crystal	symmetry	case	functional	remark	surface energy per unit area [J/m^2]	expt.
Au3AgIn	P3m1	(11-20) surface, 6.9 Å film	r2SCAN	doubtful: it includes the strain energy of another functional's geometry	0.81	-
chalcopyrite AlGaP2(110) surface	-	5.8 Å slab	PET-OMat-S (machine-learned potential)	-	0.86	-
AuNi2Sn(001) surface	Cmcm, orthorhombic	8.6 Å slab	PET-OMat-S (machine-learned potential)	-	1.03	-
Cd2ZnSeTe2	P3m1	(11-20) surface, 6.6 Å film	PET-OMat-S (machine-learned potential)	-	0.23	-
IrMn2Pt(001) surface	C2/m, monoclinic	4.3 Å slab	PBEsol	not the ground state	2.19	-
O6SnSr2Ti(100) surface	I4/m, tetragonal	11.1 Å slab	rigid-ion Morse (force field)	doubtful	1.68	-
N3Ta2W(10-10) surface	P-62m, hexagonal	17.9 Å slab	PBEsol	-	2.74	-
lithia(110) surface	Fm-3m, cubic	11.5 Å slab	rigid-ion Morse (force field)	-	0.93	-
hafnium orthosilicate(110) surface	F-43m, cubic	5.8 Å slab	PBEsol	doubtful: it includes the strain energy of another functional's geometry	0.52	-
hcp cobalt(0001) surface	-	7.9 Å slab	PBEsol	-	2.51	Co (β (HCP), P63/mmc): mean surface energy = 2.1 J/m²
AsGaIn3N3(11-20) surface	P3m1, trigonal	3.6 Å slab	revPBE+D3(BJ)	doubtful: it includes the strain energy of another functional's geometry	0.79	-
nisbite (nickel diantimonide)	-	(010) surface, 9.4 Å slab	PBEsol	-	0.94	-
MoSi6W2(001) surface	C222, orthorhombic	6.6 Å slab	PBE	doubtful: it includes the strain energy of another functional's geometry	2.10	-
AlAs6Ga4In(010) surface	Cm, monoclinic	12.2 Å slab	PET-OMAD-S (machine-learned potential)	-	0.61	-
AgIn2NiPd(11-20) surface	P3m1, trigonal	8.7 Å slab	PW91	doubtful: it includes the strain energy of another functional's geometry	0.98	-
AlGaInSb3(100) surface	Imm2, orthorhombic	8.9 Å slab	AM05	doubtful: it includes the strain energy of another functional's geometry	0.49	-
Ti3AlN4	P3m1	(11-20) surface, 6.4 Å film	PET-OMAD-S (machine-learned potential)	-	1.86	-
C3Ga3Sc(11-20) surface	P-6m2, hexagonal	3.4 Å slab	r2SCAN	-	0.56	-
Ag2Sc(001) surface	I4/mmm, tetragonal	4.5 Å slab	PBEsol	doubtful: it includes the strain energy of another functional's geometry	1.42	-
HfO4V(001) surface	P21/c, monoclinic	15.3 Å slab	r2SCAN	doubtful: it includes the strain energy of another functional's geometry	1.00	-
IrO4W(010) surface	Cmmm, orthorhombic	10.0 Å slab	PBE	doubtful: it includes the strain energy of another functional's geometry	0.91	-
PdNiGe2	Pmn21	(010) surface, 11.2 Å film	optB88-vdW	doubtful: it includes the strain energy of another functional's geometry	1.55	-
Cu2NiSn(001) surface	Cmcm, orthorhombic	4.3 Å slab	AM05	-	1.48	-
GST-225(010) surface	Cm, monoclinic	6.1 Å slab	PET-OMat-S (machine-learned potential)	-	0.06	-